Simulation summary

BuNH2 adsorbed on Co(0001), with a full layer of H in fcc hollows, coverage 1.19 per nm², intact by r²SCAN+rVV10 → shortest bond from adsorbate N to surface Co 2.36 Å, largest Δd(C-N) on adsorption 0.015 Å